{"formula": "SrGeI4", "sg": "C2/m, #12", "xc": "HSE06", "calculated VBM–CBM gap [eV]": 2.97}
{"formula": "Cs2Ag2PbF6", "sg": "C2/m, #12", "xc": "HSE06", "calculated VBM–CBM gap [eV]": 4.28}
{"formula": "Ca2MnPd4Ge3", "sg": "P-4m2", "xc": "r2SCAN", "calculated VBM–CBM gap [eV]": 0.00}
{"formula": "MgTiCu4Ga2", "sg": "P4/mmm, #123", "xc": "r2SCAN", "calculated VBM–CBM gap [eV]": 0.00}
{"formula": "MgCm2IrO6", "sg": "P21/c, #14", "xc": "HSE06", "calculated VBM–CBM gap [eV]": 1.23}
{"formula": "In(NO3)3", "sg": "Cc, #9", "xc": "HSE06", "calculated VBM–CBM gap [eV]": 5.30}
{"formula": "SrZrN2", "sg": "R-3m, #166", "xc": "HSE06", "calculated VBM–CBM gap [eV]": 1.17}
{"formula": "K3NaPu2Se6", "sg": "C2/m, #12", "xc": "HSE06", "calculated VBM–CBM gap [eV]": 1.29}
{"formula": "Zn4(C2O4)(PO4)2·2H2O", "sg": "P21/c, #14", "xc": "HSE06", "calculated VBM–CBM gap [eV]": 5.31}
{"formula": "SiC", "sg": "P63mc, #186", "xc": "GW (G0W0@r2SCAN)", "calculated VBM–CBM gap [eV]": 3.22, "lab value": "SiC (α (hexagonal), P63mc): band gap 3.0 eV"}
{"formula": "FeAuO3", "sg": "C2/m, #12", "xc": "HSE06", "calculated VBM–CBM gap [eV]": 1.91}
{"formula": "Mn2InTaO6", "sg": "R3, #146", "xc": "HSE06", "calculated VBM–CBM gap [eV]": 3.71}